Calculated properties

According to HISS, a (100)-oriented Nb₃MoCN₂ surface [#71] (10.9 Å thick film) has a calculated electronic band gap of 0.0 eV.

According to DFT (r2SCAN), S_As (site 1 of 4) in CdAl₄As₄Se [#160] (1-in-16 replacement) has a unit-cell parameter a of 4.047 Å, a lattice constant c of 50.17 Å, an average of the 4 shortest interatomic distances from the doping site of 2.513 Å and a ΔV/V (per-atom volumes) of -0.505 %.